Computed values

m-HfO2, hafnium vacancy, net spin 0 μB at charge -2 and 1 μB at charge -3, in a metastable form at charge -3; HSE06 + one-dimensional multiphonon theory (remark: one charge is never the lowest (negative U); the carrier changes its orbital on the way; one vibration describes it poorly; from an extrapolated curve; such values missed their lab check badly, and real capture can be far faster); direct nonradiative multiphonon electron capture cross section at T = 300 K, initial charge state -2: 1.4e-20 cm²; direct nonradiative multiphonon electron capture cross section at T = 150 K, initial charge state -2: 4e-22 cm²; direct nonradiative multiphonon electron capture cross section at T = 450 K, initial charge state -2: 1.1e-19 cm²; C_n (300 K, direct multiphonon capture, defect charge q = -2 before capture): 1.3e-13 cm³/s; thermal activation energy of σ_n near 300 K, electron capture at q = -2: 0.14 eV
hydroxyl-covered (0001) face of alpha-Al2O3 bearing 15.3 bridged OH groups per square nanometre, C atom (in C6H16HfN2; bonded to 3 H and C; one of 2 alike) of the adsorbed product of the step O-H* + O-Hf(NEtMe)3* → (O)2Hf(NEtMe)2* + HNEtMe (earlier: Hf(NEtMe)4 binds at O-H and loses NEtMe as HNEtMe), coverage 0.73 per nm²; PBEsol ΔSCF on r2SCAN+rVV10 geometries (remark: its lab check passed, but had no case like this; the product may have lower forms); C 1s binding energy (referenced to the vacuum level of the adsorbate-free surface, calibrated to one measured line): 288.89 eV
180° (010) wall between ferroelectric domains of Pca21 orthorhombic ZrO2, with the tetragonal pattern kept and the polar layers in register, at -1% biaxial strain across the polar axis; r2SCAN+rVV10 (remark: not checked against measurements); E_DW: 321.9 mJ/m²; E_b for whole-wall migration by one step, oxygen staying within its cation tetrahedron: 49.8 mJ/m²; field needed for barrier-free propagation of the wall as a whole at T = 0 K (oxygen stays in the same cation tetrahedron): 3.3 MV/cm; change of P across the DW, with O remaining inside its cation tetrahedron: 114.3 μC/cm2; interfacial expansion normal to the DW: 9 pm
Ge(001)-(2×1), bare except at the reaction site, reaction H* + H* → H2(g) (recombinative desorption) at neighbouring atoms of two dimers in one row (Ge-H and Sn-H), 2.56 nm² cell; r2SCAN+rVV10 (remark: not checked against measurements); overall reaction energy, products separated: 0.65 eV; ΔE_r to the adsorbed product state, prior to desorption: 0.65 eV; energy of desorption of the gaseous product: 0.00 eV
Al3Ti (I4/mmm), suspended (112)-oriented film, 0.23 nm in thickness,, D022 structure, 1 atomic layer; RPBE on rescaled r2SCAN geometries; DOS at E_F: 0.895 states/(eV atom)
amorphous ternary oxide containing indium and gallium in a mole ratio of 1 to 1, Ga atom (bonded to 4 O; 3.40 Å from the defect) at an O vacancy (charge 0; the missing O was bonded to 3 In; nearest metals In at 1.7 Å, In at 1.9 Å, In at 2.6 Å, Ga at 3.4 Å and Ga at 3.5 Å); LAK on r2SCAN geometries (remark: such values missed their lab check; a learned potential made the glass); ⁷¹Ga quadrupole coupling constant (C_Q): 20.6 MHz
porous OSG (SiCOH) with CH3/Si = 2/3 (Si27C18O45H54 cell), reaction Si-CH3 + H2O → Si-OH + CH4 of one molecule with one Si-CH3 bond, at one 1.83 Å bond picked for a low transition state, with the attacked Si bonded to 3 O and 1 C, and the leaving C to 3 H and 1 Si at angles of 110°, 110° and 112° to the bond, at the transition state; r2SCAN+rVV10 (remark: the glass is a bond-switching model); net atomic charge on the attacked Si (Bader): 3.21 e; q_Bader(leaving C): -0.60 e; net Bader charge on the reacting molecule's O: -1.39 e; Bader charge on the transferred H atom: 0.46 e
Os (P63/mmc); PBEsol + non-self-consistent spin-orbit coupling on rescaled r2SCAN geometries (remark: not checked against measurements); area-normalised bulk conductance in the ballistic limit ([0001] direction, 300 K): 1.39 ×10¹⁵ S/m²
binding of F⁻ to [GaF(H2O)5]²⁺ in aqueous solution to form [GaF2(H2O)4]⁺ and H2O; PBE0-D3(BJ)/SMD//B3LYP-D4 with 12 explicit outer waters (remark: the same calculation in ωB97M-V/SMD missed its lab check; the method's mean absolute error on like measurements is 2.2 log units); log₁₀ K_bind (25 °C): 1.8
gaseous GeCl3Br, name: bromotrichlorogermane; binary-encounter-Bethe (BEB) theory on Hartree-Fock orbitals with an ωB97M-V threshold (remark: not checked against measurements); electron-impact ionization rate constant (Maxwellian EEDF, T_e = 2 eV): 2.3e-16 m³/s; electron-impact ionization rate constant (Maxwellian EEDF, T_e = 3 eV): 2.4e-15 m³/s; electron-impact ionization rate constant (Maxwellian EEDF, T_e = 5 eV): 1.8e-14 m³/s; electron-impact ionization rate constant (Maxwellian EEDF, T_e = 10 eV): 1e-13 m³/s
bare NiSi(010) slab cut from the Pnma cell with b as its shortest edge, reaction MoCl5 → MoCl4* + Cl* at a full inhibitor layer of aniline (bound by aniline → C6H6N* + H*; 2.7 per nm²), 1.13 nm² cell; r2SCAN+rVV10 (remark: an unconfirmed saddle; the slab has a lower form); reacting Mo···Cl separation at the transition state: 2.48 Å; reacting Mo···Si separation at the transition state: 2.73 Å; reacting Cl···Si separation at the transition state: 2.72 Å
interstitial F in a stack of orthorhombic Hf0.5Zr0.5O2 between W(001) electrodes with 6.0 more O per nm², 2.5 Å from the electrode's outer plane at interface 1, 7.5×10¹³ per cm²; HSE06 (remark: one site in one model; the defect moves or rebonds away from this site); change in the electrode's Bader electron count caused by the defect: -0.57; Bader charge on F: -0.81 e
ZrO2:Ga (12.5 cat%) in the monoclinic P21/c phase with compensating V_O on 3.12% of sites, clamped to the polar phase's (001) plane at 0% biaxial strain, in its own lowest orientation, one quasi-random Zr28Ga4O62 cell; r2SCAN+rVV10; unit-cell volume per cation site: 34.28 Å3; (σ_xx + σ_yy)/2 with z along the plane normal, tensile positive: 1.2 GPa
clean Si(001)-(2×1) with a top layer of Ge, neutral Ga atom on Si's site, 2.36 nm² cell; HSE06-D3(BJ)//r2SCAN+rVV10 (remark: r2SCAN+rVV10 missed its lab check; its electronic state is in doubt; may include the trapping of the dopant's carrier); segregation energy from layer 9 to layer 2, negative if favorable: -0.62 eV; energy of the atom in the third layer between the dimer rows relative to the ninth layer: -0.22 eV; ΔE_seg (L9 → L3, sub-dimer-row site), <0 favourable: -0.57 eV; segregation energy from the ninth to the fourth atomic layer (between the dimer rows), negative if favourable: -0.17 eV; E_seg, 9th → 4th layer, under a dimer row (negative if favorable): -0.27 eV; segregation energy from layer 9 to layer 6, negative if favorable: -0.05 eV
one Hf atom on free-standing pristine monolayer 1T-SnS2; r2SCAN+rVV10 (remark: not checked against measurements; assumes that the spin changes freely); energy barrier for passing through the monolayer from its lowest-energy site: 3.93 eV
methylated amorphous SiO2 (a model of SiOCH), with 2.8 Si-CH3 and 1.4 OH per nm², carrying the product of O-H* + Ru(C6H6)(chd) → O-Ru(C6H6)(chd·H)*, H2 adsorbed, 1.45 nm² cell, gas at 10 Pa; transition-state theory on ωB97M-V//r2SCAN+rVV10 (remark: not checked against measurements; one patch of a glass that a learned potential made; the slab may have a lower form); log10 of the equilibrium fractional coverage by the intact molecule at 250 °C, ignoring reactions: -7.7